Ir<sub>3</sub>PtGe<sub>4</sub> (space group Pm) was studied in r²SCAN, where its L* equals 74, its a* (CIELAB colour) equals 1, its b* coordinate in CIELAB colour space equals -1 and its C* equals 1.
TlNiPuCl<sub>6</sub> (space group P-31c) was studied in r2SCAN+U, where its mean atomic volume equals 30.4 Å³/atom.
Within r²SCAN, HfAl<sub>8</sub> (space group I4/mmm) is found to have a Hf 5d projected DOS at the Fermi level (states/eV per Hf atom) of 0.97 and an Al 3p projected DOS at the Fermi level (states/eV per Al atom) of 0.27.
Within r²SCAN, Zr<sub>5</sub>Rh (space group P4/mmm) is found to have a shear modulus μ of 43.3 GPa, an E of 115 GPa, a Poisson's ratio of 0.32, a calculated density of 7.26 g/cm^3, a bulk modulus (K) of 107 GPa and a Ranganathan–Ostoja-Starzewski anisotropy index of 0.62.
Within r2SCAN shifted to the HSE06 gap, Ti(SO<sub>4</sub>)<sub>2</sub> (space group R3) is found to have a direct absorption edge (α = 1 μm⁻¹) of 3.99 eV, a computed optical absorption onset relative to E<sub>g</sub> of 0.02 eV, a direct absorption edge (α = 10 μm⁻¹) of 4.05 eV, a direct absorption coefficient at 589 nm of 0.00 per μm and an ideal solar cell efficiency η (thickness L = 0.5 μm, direct absorption) of 0.0 %.
Within r²SCAN, the 119Sn Mössbauer spectrum of La<sub>2</sub>Ni<sub>3</sub>ZnSn<sub>4</sub> (space group P-4m2) is found to have a site-averaged isomer shift δ<sub>IS</sub> (CaSnO<sub>3</sub> or SnO<sub>2</sub> reference) of 1.71 mm/s.
ScRu<sub>2</sub>Si (space group P4/mmm) was studied in r²SCAN, where its average QTAIM charge of Sc equals 1.49 e, its average QTAIM charge of Ru equals -0.83 e and its average QTAIM charge of Si equals 0.16 e.
Within r2SCAN+rVV10, Ba4LaSe5 (space group I4/mmm) is found to have a Ba 5d projected DOS at the Fermi level (states/eV per Ba atom) of 0.25, a La 5d projected DOS at the Fermi level (states/eV per La atom) of 0.96, a La 4f projected DOS at the Fermi level (states/eV per La atom) of 0.20 and a Se 4p projected DOS at the Fermi level (states/eV per Se atom) of 0.027.
Within r²SCAN, LaNi<sub>12</sub> (space group I4/mmm) is found to have a ρλ along the worst axis of 15.4 ×10⁻¹⁶ Ω m² and a current spin polarisation P of 73 %.
Within r²SCAN, Ca<sub>2</sub>IrGe<sub>2</sub> (space group P4/mbm) is found to have an unscreened Drude plasma frequency ħω_p of 2.91 eV, a smallest principal Drude plasma energy ħω_p of 2.38 eV, a lowest plasmon energy of 15.18 eV, an α<sub>s</sub> (opaque sample) of 56 %, a T<sub>lum</sub> (film thickness 10 nm) of 32 % and a hyperbolic spectral bandwidth Δ(ħω) of 0.00 eV.
Within r²SCAN, Sc<sub>3</sub>AuGe<sub>3</sub> (space group C2/m) is found to have a NN Ge–Ge separation of 2.46 Å, a minimum gold–germanium bond distance d<sub>min</sub> of 2.52 Å and a minimum scandium–germanium bond distance d<sub>min</sub> of 2.79 Å.
Within r²SCAN, La<sub>5</sub>RhGe<sub>2</sub> (space group Pbam) is found to have a ρλ along the worst axis of 87.7 ×10⁻¹⁶ Ω m² and a current spin polarisation P of -3 %.